{"compound": "monoclinic Ag4 Ca3 Mg7", "space_group": "C2/m, no. 12", "method": "DFT-r2SCAN", "bulk modulus [GPa]": 42}
{"compound": "tetragonal Cu6 Hf1 Si2", "space_group": "P4/mmm, no. 123", "method": "DFT-r2SCAN", "bulk modulus [GPa]": 160}
{"compound": "cubic Cu1 Mg1 Ti1 Zn1", "space_group": "F-43m, no. 216", "method": "DFT-r2SCAN", "bulk modulus [GPa]": 103}
{"compound": "SrCaZn2Ga2", "space_group": "P-3m1", "method": "DFT-r2SCAN", "bulk modulus [GPa]": 49}
{"compound": "orthorhombic As1 Mg1 P1 Sr2", "space_group": "Cmc2_1, no. 36", "method": "r2SCAN+rVV10", "bulk modulus [GPa]": 46}
{"compound": "tetragonal Ge2 Ni2 Zr1", "space_group": "I4/mmm, no. 139", "method": "DFT-r2SCAN", "bulk modulus [GPa]": 162}
{"compound": "SrAg2F6", "space_group": "P21/m", "method": "DFT-r2SCAN", "bulk modulus [GPa]": 43}
{"compound": "orthorhombic Nd3 O7 Ru1", "space_group": "Amm2, no. 38", "method": "DFT-r2SCAN", "bulk modulus [GPa]": 117}
{"compound": "cubic Cr1 Mn1 Ta1 W1", "space_group": "F-43m, no. 216", "method": "DFT-r2SCAN", "bulk modulus [GPa]": 276}
{"compound": "BaYPd4In2", "space_group": "P-6m2", "method": "DFT-r2SCAN", "bulk modulus [GPa]": 70}
{"compound": "triclinic NaClO4·2H2O", "space_group": "P-1, no. 2", "method": "r2SCAN+rVV10", "bulk modulus [GPa]": 19}
{"compound": "tetragonal Ga1 Mg5 Zn1", "space_group": "P4/mmm, no. 123", "method": "DFT-r2SCAN", "bulk modulus [GPa]": 44}
{"compound": "tetragonal Nb1 Rh5 Ti4", "space_group": "P4/mmm, no. 123", "method": "DFT-r2SCAN", "bulk modulus [GPa]": 208}
{"compound": "rhombohedral Cr8 Cu1 Mn3 Se16", "space_group": "R3m, no. 160", "method": "DFT-r2SCAN", "bulk modulus [GPa]": 76}
{"compound": "cubic Fe1 S1 Se1", "space_group": "P2_13, no. 198", "method": "DFT-r2SCAN", "bulk modulus [GPa]": 138}
{"compound": "monoclinic S2 Sc4 Se3", "space_group": "C2/m, no. 12", "method": "DFT-r2SCAN", "bulk modulus [GPa]": 66}
{"compound": "SrAg2Au3", "space_group": "P6/mmm", "method": "DFT-r2SCAN", "bulk modulus [GPa]": 92}
{"compound": "hexagonal Hf1 La3 Sb5", "space_group": "P6_3/mcm, no. 193", "method": "r2SCAN+rVV10", "bulk modulus [GPa]": 66}
{"compound": "CrB-type vanadium monoboride", "method": "DFT-r2SCAN", "bulk modulus [GPa]": 288}
{"compound": "tetragonal Ba3 O7 Zr2", "space_group": "I4/mmm, no. 139", "method": "DFT-r2SCAN", "bulk modulus [GPa]": 130}
{"compound": "MoPt12In3", "space_group": "P4/mmm", "method": "DFT-r2SCAN", "bulk modulus [GPa]": 230}
{"compound": "Bi6FeNb3O18", "space_group": "P1", "method": "r2SCAN+U", "bulk modulus [GPa]": 72}
{"compound": "RhPtZn4", "space_group": "C2/m", "method": "DFT-r2SCAN", "bulk modulus [GPa]": 159}
{"compound": "tetragonal Al2 Ca1 Pt2", "space_group": "P4/nmm, no. 129", "method": "DFT-r2SCAN", "bulk modulus [GPa]": 118}
{"compound": "orthorhombic Fe1 Ga3 Mn2", "space_group": "Cmce, no. 64", "method": "DFT-r2SCAN", "bulk modulus [GPa]": 113}
{"compound": "monoclinic MgBr2·9H2O", "space_group": "C2/c, no. 15", "method": "r2SCAN+rVV10", "bulk modulus [GPa]": 18}
{"compound": "Ta4SeS", "space_group": "P4mm", "method": "r2SCAN+rVV10", "bulk modulus [GPa]": 92}
{"compound": "Ba2Ir2Sn2N", "space_group": "C2/m", "method": "DFT-r2SCAN", "bulk modulus [GPa]": 57}
{"compound": "monoclinic La2 Nb3 Si4", "space_group": "P2_1/c, no. 14", "method": "DFT-r2SCAN", "bulk modulus [GPa]": 124}
{"compound": "monoclinic Mo4 V1", "space_group": "C2/m, no. 12", "method": "DFT-r2SCAN", "bulk modulus [GPa]": 259}
{"compound": "Tl(NO3)2", "space_group": "P1", "method": "DFT-r2SCAN", "bulk modulus [GPa]": 10}
{"compound": "tetragonal Au1 Ga2 Ni1 Sr1", "space_group": "P4/nmm, no. 129", "method": "DFT-r2SCAN", "bulk modulus [GPa]": 80}